Formula; Space group; Case; Method; Result
La2SiO4; P-1; -; r2SCAN; volume 16.3 Å³/atom
CdGa6GeAs8; F-43m; (110) face; r2SCAN; surface energy 0.61 J/m2
LaPd6Si3; P4212; -; r2SCAN; volume 17.1 Å³/atom
FeRu4Si; P-6m2; double counting: fixed, kelvin: 600; r²SCAN+DMFT at 600 K with a fixed double counting, paramagnetic; "paramagnet's gap by DMFT 0.0 eV; mass enhancement by DMFT 1.41"